tetragonal Ba₂Zn₄In₃Ge (space group #115) was studied in r2SCAN meta-GGA, where its cell volume per atom equals 24.7 A^3/atom.
Within r2SCAN+U+rVV10, monoclinic AgMn₅Br₁₂ (space group #12) is found to have a cell volume per atom of 26.9 A^3/atom.
Within r2SCAN meta-GGA, tetragonal ZrSnSb (space group #129) is found to have a cell volume per atom of 24.0 A^3/atom.
Within r2SCAN+U, Ca2CoHfO6 (space group P21/c) is found to have a cell volume per atom of 11.3 A^3/atom.